Computed values

Q: What does r2SCAN give for tetragonal La5Sc4Ga4 (I4/m)?
A: The mean atomic volume is 28 Å3/atom.

Task: estimate the r2SCAN result for monoclinic BaLaTcN4 (P2_1/m).
Answer: mean atomic volume 19 Å3/atom